CuSbSc2 in Amm2 / r2SCAN meta-GGA / λ_dip (reflectance) 650 nm / reflectivity at the dip 40 %
Cs2F5Rb3 in C2/m / r2SCAN meta-GGA / ΔEf -2.83 eV atom⁻¹
InMnSe3Zr in Cmcm / r2SCAN meta-GGA / Mn 3d PDOS at EF (states/eV/Mn atom) 0.38 / In 5s PDOS at EF (states/eV/In atom) 0.021 / In 5p PDOS at EF (states/eV/In atom) 0.13 / Zr 4d PDOS at EF (states/eV/Zr atom) 1.14 / Se 4p PDOS at EF (states/eV/Se atom) 0.067
MoW7 in R-3m / r2SCAN meta-GGA / reflectance at a wavelength of 450 nm 52 % / reflectance at a wavelength of 550 nm 56 % / reflectance at a wavelength of 633 nm 55 % / reflectance at a wavelength of 650 nm 54 %